Simulation summary

Within HSE06, Sr2CuPtO6 in R-3, no. 148 is found to have a calculated band gap of 0.0 eV.
Sr3Co2RhO9 in C2, no. 5 was studied in r²SCAN+U, where its total magnetic moment per atom equals 0.0 μ_B/atom.